hexagonal ScAuZn (No. 187) by r2SCAN meta-GGA → occupation n_3d per Sc atom 2.0, centroid of the occupied Sc 3d PDOS (E_F = 0) -2.02 eV, occupation n_5d per Au atom 9.6, centroid of the occupied Au 5d PDOS (E_F = 0) -5.01 eV, occupation n_3d per Zn atom 10, centroid of the occupied Zn 3d PDOS (E_F = 0) -7.42 eV
monoclinic ordered Rb₁.₅Li₀.₅PaTe₃ (No. 12) by r2SCAN+rVV10 → occupation n_4p per Rb atom 6.0, centre of gravity of the occupied Rb 4p states with respect to the top of the valence band -11.83 eV, occupation n_6d per Pa atom 2.5, occupation n_5f per Pa atom 1.8, centre of gravity of the occupied Pa 5f states with respect to the top of the valence band -0.67 eV, occupation n_5s per Te atom 1.7